First-principles data

formula; space group; case; functional; remark; result
one adsorbed Pd atom at an A-type step (square, {100}-like step face) on Pd(111); -; -; transition-state theory on PBEsol; the same calculation in r2SCAN+rVV10 missed its lab check on barriers; "adatom jump rate per path on the terrace at 25 °C 1.2e+10 s⁻¹; adatom jump rate per path on the terrace at 100 °C 3.4e+10 s⁻¹"
the reaction cyclo[C(C(CH2)2)CH(O)CHC(CH)CHCH]* + O* → cyclo[C(C(CH2)2)CH(O)CHC(C)CHCH]* + OH* on Ru(0001); -; -; optB88-vdW//rev-vdW-DF2; not checked against measurements; reaction energy with each species adsorbed separately 0.48 eV
bare W(100); -; one impact of a neutral 8 eV He atom, incident along the normal, on a line that passes 1.16 Å from W at the top and 1.63 Å from W at the top, slab at 0 K, depths below the host's highest atom, negative above it; r2SCAN molecular dynamics; one trajectory, not a mean; "potential energy change ΔV at 0.7 fs along the trajectory 0.04 eV; potential energy change ΔV at 4 fs along the trajectory 0.17 eV; potential energy change ΔV at 7.4 fs along the trajectory 0.50 eV; potential energy change ΔV at 10.9 fs along the trajectory 1.49 eV; potential energy change ΔV at 15.9 fs along the trajectory 5.71 eV; potential energy change ΔV at 21.1 fs along the trajectory 6.92 eV"
SiC; No. 186; one S atom replacing one C atom at the (5,3)-type triple Shockley SF on (0001), 4H polytype, Zhdanov numbers counted towards the Si face, charge 0; r2SCAN (VASP); "not checked against measurements; the charge may not stay on the guest; a lower structure may be missing"; "segregation energy E_seg from a hexagonal site in the bulk to the site nearest the stacking-fault plane (negative values indicate attraction) -0.403 eV; segregation energy at the most stable site near the fault (relative to the bulk hexagonal site, negative if bound) -0.818 eV"
pseudomorphic Rh on O-terminated TiN(111) (1 ML O at the next N positions); -; 1 monolayer; r2SCAN+rVV10; an idealized termination; "WF 4.43 eV; d_min between first-ML atoms and substrate O 1.97 Å; mean Bader charge per first-layer atom 0.18 e; abs(μ_spin) per atom (Hirshfeld, top layer) 0.00 Bohr magnetons; d-band center (εd) of the topmost layer relative to EF -1.25 eV"
gaseous AlF(OH)2⁻; -; doublet, anion of: fluorodihydroxoaluminium; ωB97X-D3(BJ); -; "zero-point vibrational energy (ZPVE) 0.776 eV; lowest normal-mode frequency (harmonic) 152 1/cm; largest harmonic wavenumber 3918 1/cm"
TiAl₃; No. 139; zirconium diffusion via vacancies, on Al's site, paired with a vacancy of Al; optB86b-vdW on r2SCAN geometries; "not checked against measurements; the host rearranges differently round the pair and the lone vacancy"; impurity–vacancy binding energy (positive if attractive) 0.74 eV
gas-phase dissociative electron attachment e⁻ + MoCl2(PMe3) → MoCl(PMe3) + Cl⁻; -; -; B2GP-PLYP-D3(BJ)//ωB97X-D3(BJ); not checked against measurements; Eth (thermochemical, 0 K) 0.59 eV
gas-phase dissociation n-C3F7I → n-C3F7 + I; -; parent molecule: heptafluoro-1-iodopropane; ωB97M-V//ωB97X-D3(BJ); not checked against measurements; BDE at 0 K 2.15 eV
TiN(100) (clean surface); -; "reaction Hf(NEtMe)4 → C12H31HfN4* + H* (by C-H scission, with the H going to the surface's N; Hf(NEtMe)4 = tetrakis(ethylmethylamido)hafnium), 1.16 nm² cell, gas at 10 Pa"; transition-state theory on rev-vdW-DF2//r2SCAN+rVV10; "this method missed its lab check on sticking probabilities; crowded by its periodic images; with estimated vibrations"; log10 of the forward rate constant from the adsorbed state (s⁻¹) at 250 °C 2.1
SiMe3(OMe) adsorbed on amorphous Si2N2O with 1.7 NH2, 3.4 OH and 3.4 NH per nm²; -; coverage 0.85 per nm², intact; r2SCAN+rVV10; "one small patch, and a learned potential made the glass; the surface is metastable, as it has a lower form"; "net Bader charge of the adsorbate 0.03 e; vacuum level shift upon adsorption -0.58 eV"
gas-phase reaction PMe2(hmds) → PMe2 + hmds; -; hmds: bis(trimethylsilyl)amido; CCSD(T)//PBE0-D3(BJ); not checked against measurements; enthalpy of bond dissociation at 298 K 342.7 kJ/mol
gaseous InI2; -; name: indium diiodide; binary-encounter-Bethe (BEB) theory on Hartree-Fock orbitals with an ωB97M-V threshold; not checked against measurements; "electron-impact total ionization cross section (TICS) at 10 eV 0.296 Å²; electron-impact total ionization cross section (TICS) at 12 eV 1.90 Å²; electron-impact total ionization cross section (TICS) at 15 eV 4.82 Å²; electron-impact total ionization cross section (TICS) at 20 eV 8.50 Å²; electron-impact total ionization cross section (TICS) at 30 eV 12.2 Å²; electron-impact total ionization cross section (TICS) at 50 eV 14.4 Å²"
m-HfO₂; -; interstitial titanium atom (Tiᵢ), net spin 1 μB at charge -1 and 0 μB at charge -2; HSE06 hybrid DFT; -; "ΔQ in the one-dimensional configuration coordinate diagram (-1/-2) 2.71 amu^½ Å; max. atomic displacement, -1/-2 0.15 Å"
gaseous BiMe2; -; name: dimethylbismuth; PBE0-D3(BJ)//ωB97X-D3(BJ); not checked against measurements; "vertical ionization potential 7.20 eV; electron affinity (vertical) 0.73 eV; adiabatic electron affinity 0.84 eV; vertical detachment energy of the anion 0.83 eV"
slab model of the orthorhombic Pca21 Hf₀.₅Zr₀.₅O₂ (011) surface (free-standing, 8 cation layers); -; polar axis c, Hf and Zr in alternate planes, in-plane lattice relaxed, with areas as cut, with 1 × (OH⁻ added on the positive face and H⁺ added on the negative face) per 37 Å² cell; r2SCAN+rVV10; "not checked against measurements; sensitive to the arrangement of H"; vacuum level (VL) offset of the +P face with respect to the −P face 1.00 eV
amorphous multicomponent oxide with In, Ga and Zn cations in a mole ratio of 3:1:2; -; "In atom (bonded to 6 O; 3.69 Å from the defect) at an O vacancy holding one H (charge +1; as H on metal; the missing O was bonded to 3 In and 1 Zn; nearest metals Zn at 2.0 Å, In at 2.2 Å, In at 2.5 Å, In at 2.5 Å and In at 3.6 Å)"; r2SCAN meta-GGA; "such values missed their lab check, which had only other elements; a learned potential made the glass"; "C_Q(¹¹⁵In) 114 MHz; ηQ 0.80"
diamond cubic Si; Fd-3m; Bi on Si's site next to Zn on Si's site, net spin 1 μB at charge 0 and 0 μB at charge -1; HSE06 hybrid DFT; such barriers missed their lab check, and real ones can be far lower; "Marcus barrier for conduction-band electron capture by the 0 charge state 1.30 eV; Marcus hole-capture barrier, q = -1 0.08 eV"
Si₄₄N₆₂H₂₆ model of a-SiN:H with 20% hydrogen content; -; reaction Si-H + H2O → Si-OH + H2 of one molecule with one Si-H bond, lowest found in a search over such bonds; r2SCAN on r2SCAN+rVV10 geometries; "barely checked against measurements; the glass is a bond-switching model; probably about 0.2 eV too low, to judge by coupled cluster on molecules"; reaction barrier measured from the free molecule and the empty glass 0.83 eV
interstitial H in amorphous In-Zn oxide (In:Zn = 1:5); -; 150-atom sample no. 2; DD-PBE0; "a learned potential made the glass; the activation energy is too high, to judge by measurements"; migration energy for long-range transport measured from the global-minimum site, charge state +1 1.30 eV
neutral Be atom interacting with a neutral Ca atom in vacuum; -; lowest electronic state found, positive if the Ca end is positive; scalar-relativistic r2SCAN; -; "dipole moment μ at an interatomic distance of 0.3 Å 0.94 D; dipole moment μ at an interatomic distance of 0.35 Å -4.67 D; dipole moment μ at an interatomic distance of 0.4 Å -4.41 D; dipole moment μ at an interatomic distance of 0.45 Å 0.41 D; dipole moment μ at an interatomic distance of 0.5 Å 0.09 D; dipole moment μ at an interatomic distance of 0.6 Å 3.14 D"
fluorinated α-phase Al₂O₃(0001) with 10.2 F per square nanometre; -; reaction Al(Me2amd)* + F* + H(Me2amd)(g) → Al(Me2amd)2* + HF(g) (Me2amd = N,N'-dimethylacetamidinate) at a top Al atom (originally bonded to 3 F and 3 O), in a rebuilt form of the surface, 1.37 nm² cell; RPBE//r2SCAN+rVV10; "not checked against measurements; the starting site has a lower form; the surface has many rebuilt forms, and lower ones may exist"; energy change on ligand uptake 1.09 eV
beta-Si3N4; P63/m; vacancy of N next to a vacancy of Si, charge -1, on the N site with 3 Si at 1.73 Å and the N site with 3 Si at 1.73 to 1.74 Å, atom: Si with 3 N at 1.76 to 1.78 Å, 1.6 Å from the defect; PBEsol ΔSCF on r2SCAN geometries; "such values missed their lab check; the frozen core may make Si's shifts 10 to 20% too large"; Si 2p core-level shift relative to the perfect crystal -0.71 eV
the second transition state in the aqueous cleavage of the Si-Si bond of SiH(OSiH3)2-SiH3 (a cluster model of silicon's native oxide) by HF; -; "3 further explicit waters, etchant at 1 mol/L, associative path; at this point: Si-Si breaks"; ωB97M-V/SMD//B3LYP-D4; -; "Wiberg bond index of the Si–Si bond to the leaving group 0.41; IAO-derived charge of the silicon center 1.56 e; IAO charge on the leaving Si -0.14 e"